## a-InGaZnO (In:Ga:Zn = 2:3:1), Ga atom (bonded to 4 O; to 5 O without the defect; 3.42 Å from the defect) at an O vacancy (charge +2; the missing O was bonded to 1 In and 2 Ga; nearest metals Ga at 2.4 Å, In at 2.5 Å, Ga at 3.4 Å, In at 3.4 Å and Ga at 3.4 Å)
LAK on r2SCAN geometries results
remark: such values missed their lab check; a learned potential made the glass; includes a lasting rearrangement of the glass; the sign means little, as η is near 1
NQCC C_Q for Ga-71: -11.6 MHz